{"compound": "Pd7La3Ge4", "space_group": "C2/m, No. 12", "method": "r2SCAN", "reflectivity for light of wavelength 450 nm [%]": 48, "reflectivity for light of wavelength 550 nm [%]": 50, "reflectivity for light of wavelength 633 nm [%]": 48, "reflectivity for light of wavelength 650 nm [%]": 48}
{"compound": "Ni3Nb2Si", "space_group": "P63/mmc, No. 194", "method": "r2SCAN", "reflectivity for light of wavelength 450 nm [%]": 57, "reflectivity for light of wavelength 550 nm [%]": 55, "reflectivity for light of wavelength 633 nm [%]": 59, "reflectivity for light of wavelength 650 nm [%]": 58}